At the EAM (force field) level, AgAuCu2 (I-4m2, No. 119) (remark: without LO-TO splitting) shows a top zone-centre optical mode of 191 cm⁻¹.

According to DFT (PBEsol), Al5GeNi6 (Cmmm, No. 65) (remark: without LO-TO splitting) has a top zone-centre optical mode of 364 cm⁻¹.

According to PBEsol+D3(BJ), I2SeSr2 (R-3m, No. 166) (remark: without LO-TO splitting) has a top zone-centre optical mode of 172 cm⁻¹.

At the MACE-MPA-0+D3(BJ) (machine-learned potential) level, Ge4P4Ru (P1, No. 1) (remark: without LO-TO splitting) shows a top zone-centre optical mode of 380 cm⁻¹.

At the r2SCAN+D3(BJ) level, C4Cl3CoGeO4 (R3, No. 146) (0.5 GPa) (remark: without LO-TO splitting) shows a top zone-centre optical mode of 2173 cm⁻¹.

At the SevenNet-0 (machine-learned potential) level, Mo2NTi (P63/mmc, No. 194) (remark: without LO-TO splitting) shows a top zone-centre optical mode of 558 cm⁻¹.

According to HSEsol, CdO2Sr2Te2Zn (P3m1, No. 156) (remark: without LO-TO splitting) has a top zone-centre optical mode of 582 cm⁻¹.

At the PET-OMat-S (machine-learned potential) level, NiAgAl2 (Fm-3m) (remark: without LO-TO splitting) shows a top zone-centre optical mode of 260 cm⁻¹.

According to hybrid DFT (HSE06), C2W2Zr (Immm, No. 71) (remark: without LO-TO splitting) has a top zone-centre optical mode of 702 cm⁻¹.

According to DFT (r2SCAN), InGeSb (R3m) (remark: without LO-TO splitting) has a top zone-centre optical mode of 184 cm⁻¹.

At the PET-OMat-S (machine-learned potential) level, Re3Ru (P21/m, No. 11) (remark: without LO-TO splitting) shows a top zone-centre optical mode of 186 cm⁻¹.

According to MACE-MPA-0 (machine-learned potential), CdCu2Se4Si (Ama2, No. 40) (remark: without LO-TO splitting) has a top zone-centre optical mode of 352 cm⁻¹.